When CsK2RhF6 in R3m (element: K, temperature: 600, vacancies: 2) is calculated with PET-MAD, by classical dynamics (remark: an upper limit), the log10 of K's tracer diffusion coefficient (or its upper limit) at 600 K with 2% of its sites empty, in dynamics under a universal potential is -7.36 cm²/s and the log10 of K's ionic conductivity (or its upper limit) at 600 K with 2% of its sites empty, in dynamics under a universal potential is -2.85 S/cm.